Computed values

With PET-OMat-S (machine-learned potential), we obtain for tetragonal Al4MgPd5 (space group P4/mmm, #123) a bulk modulus B_0 of 128 GPa. Calculations on tetragonal Ga2LaNi2 (space group I4/mmm, #139) with DFT-HSE06 yield an atomic volume of 18 A^3/atom. Calculations on monoclinic BaGeS2 (space group Pm, #6) with DFT-PBEsol yield a frequency of the lowest Γ-point optical mode (negative values denote imaginary frequencies) of 85.78 cm-1. With DFT-r2SCAN, we obtain for tetragonal ordered Na0.5Li1.5Se (space group P-4m2, #115) (cell parameters taken from NaLi3S2) a mean distance to the closest neighbouring atom of 2.547 Å and a mean bond length between the Se site and its 8 nearest neighbours of 2.570 Å. Calculations on monoclinic Ca2GeSe4Sn (space group P2/m, #10) (-1.5% equibiaxial strain in (001)) with DFT-PBEsol yield a strain energy per atom of 2.985 meV/atom and a mean in-plane stress (negative in compression) of -1.291 GPa. With DFT-PBEsol, we obtain for cubic Hf3Sb (space group Pm-3n, #223) a heat of formation of -0.3 eV atom⁻¹. With DFT-r2SCAN, we obtain for tetragonal LaAsO4 (lanthanum arsenate) (space group I4_1/amd, #141) (cell parameters taken from InAsO4) (remark: without LO-TO splitting) a top zone-centre optical mode of 1063 cm-1. With DFT-HSE06, we obtain for Ti4CuAl5 (space group P-6m2) a calculated E_g of 0.0 eV. Calculations on RbTlSe (space group R3m) with DFT-r2SCAN yield a heat of formation of -0.9 eV atom⁻¹. Calculations on trigonal C3Nb2Si3W4 (space group P3m1, #156) with LDA (VWN) yield an electronic density of states near the Fermi level (within about 0.4 eV) of 0.461 states/eV per atom. With PET-OMAD-S+D3(BJ) (machine-learned potential), we obtain for BiSbSSe2 (space group P3m1) (remark: without LO-TO splitting) a top zone-centre optical mode of 235 cm-1. With DFT-PBEsol, we obtain for triclinic As2S5SeSn3 (space group P1, #1) (+0.5% equibiaxial strain in (010)) an atomic volume of 25 A^3/atom. With r2SCAN+rVV10, we obtain for rhombohedral ordered Ga0.8Al0.2P (space group R3m, #160) a harmonic average of the effective mass of holes over crystal directions of 0.250 m₀. With DFT-r2SCAN, we obtain for 4H-silicon carbide (at p = 5 GPa) a calculated direct band gap of 3.805 eV. In experiments on SiC (cubic, F-43m) at ambient pressure, the smallest direct gap is 6.0 eV (300 K). With GW (G0W0 from HSE06), we obtain for orthorhombic BN (boron nitride) (space group Fmm2, #42) (sheared by +4.5% between the [100] and [010] axes) a calculated E_g of 5.4 eV. In the lab, unstrained BN (phase not stated) shows a band gap of 5.9 eV (298 K). With DFT-HSE06, we obtain for monoclinic AgAl4Mg (space group C2/m, #12) an electronic density of states near the Fermi level (within about 0.2 eV) of 0.286 states/eV per atom. With DFT-PBEsol, we obtain for orthorhombic ordered In0.6Al0.4P (space group Imm2, #44) a bulk modulus B_0 of 75 GPa. With DFT-r2SCAN, we obtain for V2SiO5 (space group I41/amd) (-4.5% uniaxial strain along [001], other dimensions held) a magnetic moment of 0.5 μ_B/atom. Calculations on orthorhombic Fe2V (space group Immm, #71) with MACE-MPA-0 (machine-learned potential) yield a bulk modulus B_0 of 170 GPa. Calculations on LaTaAsO (space group P4/nmm) with DFT-r2SCAN (remark: without LO-TO splitting) yield a top zone-centre optical mode of 442 cm-1. Calculations on NbIrIn (space group P-62m) with PET-OMat-S (machine-learned potential) yield a frequency of the lowest Γ-point optical mode (negative values denote imaginary frequencies) of 67.32 cm-1. With r2SCAN+SOC, we obtain for tetragonal TaSi2 (tantalum disilicide) (space group P4/nmm, #129) a heat of formation of -0.3 eV atom⁻¹. When TaSi2 (hexagonal, P6222) is measured, the formation enthalpy is -119.3 kJ/mol, or -0.4122 eV/atom. With r2SCAN+D3(BJ), we obtain for rhombohedral Mg3O8Ti2Zn (space group R-3m, #166) a direction-averaged optical dielectric constant of 3.831, an orientationally averaged refractive index in the long-wavelength limit of 1.957 and an optical anisotropy Δn (n_e − n_o) of -0.063. With DFT-HSE06, we obtain for monoclinic CdCu2SSe2SiTe (space group Cm, #8) an atomic volume of 23 A^3/atom.